First-principles data

Task: estimate the r2SCAN+rVV10 result for a surface Ru atom (bonded to 6 Al and 4 Ru, and to 2 C and Co of the adsorbate; 0.2 Å above the adsorbate-free surface's top heavy atom) beside intact adsorbed dicobalt hexacarbonyl tert-butylacetylene on bare RuAl(110) surface (coverage 1.00 per nm²) (remark: at best metastable, as a reacted form is lower).
Answer: bond length Ru-Co (to the adsorbate) 2.63 Å